Computed values

We ran r2SCAN+rVV10 on Hf2N2S (#164) and found that its theoretical E_gap is 1.18 eV.
We ran r2SCAN on GaSb–AlSb alloy (40% AlSb) doped with Zn to 10^20.52 cm⁻³, grown at 700 °C, anion share 0.6 and a hydrogen partial pressure of 10^−3 bar, with a post-growth anneal at 350 °C and found that its acceptor depth is 0.0198 eV and its log10 dopant solubility [cm^-3] is 20.67.
We ran r2SCAN+rVV10 on a (110)-oriented LaIr surface (#123) and found that its surface energy γ is 1.18 J/m².
We ran DFT-LDA on InAlTeO6 (#149) and found that its cell volume per atom is 10.8 Å^3/atom.